Calculated properties

formula, symmetry, system, experiment, method, remark, total magnetic moment per atom [μB per atom]
hcp gadolinium(0001) surface, -, 8.7 Å thick film, -, DFT (PBE), -, 7.9
CdMnTe2, "Pmn2_1, orthorhombic", -, -, DFT (PBE), not the ground state, 1.2
Mn2V2O7, C2/m, "(110) surface, 10.0 Å film", -, PBE+U, -, 0.9
gadolinium scandate(0 0 1) surface, "Pnma, orthorhombic", 10.9 Å thick film, -, DFT (PBEsol), -, 1.4
GdY, "P-6m2, hexagonal", -, -, DFT (PBEsol), -, 3.8
Nb2WVO8, "Cmm2, orthorhombic", -, -, AM05, not the ground state, 0.2
NaCl-type holmium nitride, -, -, saturation moment per atom 4.6 μB (0 K), AM05+U, not the ground state, 2.0
Fe4B3(0 0 1) surface, "C2/c, monoclinic", 7.5 Å thick film, -, DFT (PBE), -, 0.9
chromium(III) oxychloride, "Pmmn, orthorhombic", "2D slab, N = 3 layers", -, DFT (PBE), -, 1.0
CoFe, -, "(110) film, about 10 Å thick, with Hf for the outermost Fe", -, DFT (PBE), -, 1.4
beta-cobalt, -, -, saturation moment per atom 1.751 μB (β), RPBE, -, 1.6
H2CoO2, "P-3m1, trigonal", -, -, r2SCAN meta-GGA, -, 0.6